Formula  System  Method  Remark  Chemisorption or physisorption energy (negative if bound) [eV]
AlH(CH3)2 adsorbed on Al-terminated RuAl(100) precovered with 1.9 dmbd per nm²  1.61 nm² cell, dmbd: 2,3-dimethylbutadiene  optB88-vdW//rev-vdW-DF2  the same calculation in rev-vdW-DF2 missed its lab check on clean surfaces  -1.80
H2(ads) on F-precovered Ru(0001) with an F areal density of 11.8 × 10^14 cm⁻²  supercell area of 1.02 nm²  r2SCAN+rVV10//rev-vdW-DF2  the same calculation in rev-vdW-DF2 missed its lab check on clean surfaces  -0.05
Mo(N(CH3)2)4 adsorbed on Mo(110) precovered with 9.1 CO per nm²  supercell area of 1.75 nm²  r2SCAN+rVV10//rev-vdW-DF2  the same calculation in rev-vdW-DF2 missed its lab check on clean surfaces  -3.01
(CH3)2NNH2 adsorbed on Ir(111) precovered with 1.9 (MeCp) per nm²  1.61 nm² cell  rev-vdW-DF2  this method missed its lab check on clean surfaces  -1.33